## monoclinic HfO2 (P21/c), Ir on Hf's site, net spin 0 μB at charge -1 and 1 μB at charge -2
r2SCAN results
remark: a lower electronic state was found; one charge is never the lowest (negative U); such energies were too low in their lab check
vertical photoionization energy for electron emission from charge state -2: 3.83 eV

## gaseous IrOBr2⁻, anion of: dibromooxoiridium
ωB97M-V//ωB97X-D3(BJ) results
spin degeneracy of the electronic ground state: 3

## AuAl (P2_1/m, No. 11), site-exchange disorder, S_LRO = 0.76, versus 1 for the ordered crystal and 0 for random site occupancy
PBEsol results
remark: the perfect host distorts too; a cell changed shape, which a film might not allow
ρ_calc: 10.9 g/cm^3
volume change relative to the perfect crystal with the same number of lattice sites (uncertainty at least 0.5 percentage points): 0.3 %

## gaseous Mg(OH), name: hydroxomagnesium
ωB97M-V//ωB97X-D3(BJ) results
cation relaxation energy (E_relaxed − E_neutral geometry): -0.08 eV
anion relaxation energy (E_relaxed − E_neutral geometry): -0.07 eV

## CH3N(CH)CCH* dissociation into CH3NCCH* and CH* on the Al/Co-terminated CoAl(110) surface
r2SCAN+rVV10//rev-vdW-DF2 results
remark: not checked against measurements; the slab's lower magnetic state isn't used
energy change of the surface reaction, each species adsorbed on its own: -0.16 eV

## adlayer of dmbd on Ru(10-15), 1.35 nm² cell, dmbd: 2,3-dimethylbutadiene
rev-vdW-DF2 results
electron work function at a surface coverage of 3.0 nm⁻²: 3.27 eV
average net Bader charge on each adsorbate at 3.0 nm^-2: -0.52 e

## clean (110) facet of W, bis(ethylcyclopentadienyl)ruthenium adsorbed on a full inhibitor layer of butylphosphonic acid (bound by BuPO3H2 → PC4H10O3* + ½ H2; 5.4 per nm²), less one molecule per cell,, simulation cell cross-section 1.48 nm²
rev-vdW-DF2//r2SCAN+rVV10 results
remark: not checked against measurements; the reference layer relaxed to a lower form
non-dissociative adsorption energy (negative if bound): -0.50 eV

## SrTiO3 (perovskite), (110) film clamped to the lattice of SrVO3, space group Imm2, pseudocubic axes a ≤ b
PBEsol on r2SCAN+rVV10 geometries results
remark: this method missed its lab check
ion-clamped dielectric constant in the a direction: 6.32
bb component of the electronic dielectric tensor: 6.32
high-frequency dielectric constant along c: 6.32

## alpha-titanium (P6_3/mmc, No. 194), at the r2SCAN equilibrium geometry
HSE06 results
remark: the lattice has imaginary phonons at 295 K in one or more functionals
Sharvin conductance per unit area through the (0001) plane: 0.590 ×10¹⁵ S/m²
Sharvin conductance per unit area through the (10-10) plane: 0.540 ×10¹⁵ S/m²
Sharvin conductance per unit area through the (11-20) plane: 0.548 ×10¹⁵ S/m²
Sharvin conductance per unit area through the (10-11) plane: 0.556 ×10¹⁵ S/m²

## Nb segregated to the coincidence interface between Mo(110) and N-terminated wurtzite AlN(000-1), interfacial solute density of one atom per 0.84 nm², 6:5 surface cells in coincidence at 19.5°, AlN side strained by 1.4% and -0.6%
r2SCAN results
remark: this method missed its lab check; an idealized interface, with no sites tried inside the AlN
Rice-Wang change in cleavage work per impurity atom (negative when embrittling), impurity left on the Mo side of the cleaved interface: 0.26 eV
solute-induced change in work of separation, with the solute on the Mo side after fracture: 0.05 J/m²

## amorphous In-Ga-Zn oxide (In:Ga:Zn = 10:1:1), O atom (of a hydroxyl; neighbours In at 2.17 Å (which has 5 O), In at 2.20 Å (6 O), In at 2.31 Å (6 O); H at 0.971 Å; 0.97 Å from the defect) at interstitial H (charge -1; as a hydroxyl; nearest metals In at 2.5 Å, In at 2.6 Å, In at 2.8 Å, In at 2.8 Å and Zn at 3.4 Å)
LAK ΔSCF on r2SCAN geometries results
remark: a learned potential made the glass; it may ionize in a larger cell; metals trap two of the electrons, and in HSE06 such forms are almost never as stable as charge +1; without the cell's charged background, about 0.2 eV higher per unit of positive charge
O 1s core-level binding energy shift relative to the O average in the defect-free film: 2.10 eV

## amorphous SiO2 dried to 1.4 free OH per nm², with strained Si atoms exposed, reaction BCl3 → BCl2* + Cl*, at a gas pressure of 10 Pa, in a 1.45 nm² simulation cell
transition-state theory on rev-vdW-DF2//r2SCAN+rVV10 results
remark: this method missed its lab check on sticking probabilities; one patch of a glass that a learned potential made; the product can fall back, so it assumes a further step that takes 1 s; the slab has a lower form
log10 of the net turnover frequency in s⁻¹ at 150 °C, neglecting competing reactions: 1.4
log10 of the net turnover frequency in s⁻¹ at 250 °C, neglecting competing reactions: 1.2
log10 of the net turnover frequency in s⁻¹ at 350 °C, neglecting competing reactions: 0.1
log10 of the net turnover frequency in s⁻¹ at 450 °C, neglecting competing reactions: -1.6

## polar o-Hf0.5Zr0.5O2 with 6.25% of the cations replaced by Sn, stress-free cell, one SQS of composition Hf15Zr15Sn2O64, uniform +P to -P reversal, polar ↔ spacer layers
r2SCAN results
remark: not checked against measurements
energy difference between the reversed and initial states at fixed dopant positions: 0.1 meV per formula unit
c-axis spontaneous polarization, half the polarization change on switching: 49.5 μC/cm²

## a 5-layer stack of BN in Ab Bc Cb Bc Ca stacking, sites lettered from the bottom, anions in capitals
HSE06 on r2SCAN+rVV10 geometries results
remark: not checked against measurements
E_v(K) vs. top-surface vacuum level: -6.395 eV
layer 1 contribution to the VBM (layers counted from the bottom): 100 %
layer 2 contribution to the VBM (layers counted from the bottom): 0.00 %
layer 3 contribution to the VBM (layers counted from the bottom): 0.00 %
layer 4 contribution to the VBM (layers counted from the bottom): 0.00 %
layer 5 contribution to the VBM (layers counted from the bottom): 0.00 %

## SiCl2F adsorbed on the Si-terminated C54 TiSi2(111) surface
rev-vdW-DF2 results
shortest Si–Ti bond length between adsorbate and surface: 2.61 Å
nearest-neighbour distance from adsorbate Si to surface Si: 2.93 Å
fluorine–silicon bond length in the adsorbate: 1.62 Å
r_max(Si–Cl), adsorbate-internal bonds: 2.13 Å

## Pt3Bi2S2 (I2_13, No. 199), at the r2SCAN equilibrium geometry
r2SCAN + Boltzmann transport with a constant mean free path results
remark: not checked against measurements
transverse orbital magnetoresistance ratio averaged over three axes for field times mean free path of 100 T nm: 1.3 %
transverse orbital magnetoresistance ratio averaged over three axes for field times mean free path of 1000 T nm: 50 %
relative resistivity change from orbital motion in a longitudinal magnetic field, averaged over three axes at Bℓ = 100 T nm: 0.66 %
relative resistivity change from orbital motion in a longitudinal magnetic field, averaged over three axes at Bℓ = 1000 T nm: 22 %